Computed values

| Formula | Symmetry | Functional | Result |
|---|---|---|---|
| ScV2O6 | No. 30 | r2SCAN+U | cell volume per atom 10.2 Å3/atom |
| Ba2CaO3 | No. 70 | r2SCAN | ΔH_f -2.83 eV atom⁻¹ |
| NiO(OH) | No. 8 | r2SCAN+U | cell volume per atom 8.2 Å3/atom |
| Ca3Al3N5 | No. 2 | G0W0 from HSE06 | min. E_g^dir (G0W0, HSE06 start) 4.64 eV; difference between the lowest direct and fundamental band gaps (E_dir − E_g) from G₀W₀ on top of HSE06 0.12 eV |